Computed values

[r²SCAN] amorphous InGaZnO4, In atom (neighbours O at 2.05, 2.12, 2.14 and 2.22 Å; nearest metal Zn at 3.01 Å; 1.94 Å from the defect) with the most spin in its sphere at an O vacancy (charge +1; the missing O was bonded to 3 In; nearest metals In at 1.9 Å, In at 2.0 Å, In at 2.2 Å, Zn at 3.1 Å and In at 3.2 Å) (remark: not checked against measurements; a learned potential made the glass; it may ionize in a larger cell; this method's Ga and In couplings were 30 to 70% too small in two measured radicals; the isotropic part lacks core polarization; this form is never the stable one in HSE06): isotropic ¹¹⁵In hyperfine coupling = 2851 MHz, principal ¹¹⁵In hyperfine value (smallest in size) = 2786 MHz, principal ¹¹⁵In hyperfine value (middle in size) = 2791 MHz, principal ¹¹⁵In hyperfine value (largest in size) = 2977 MHz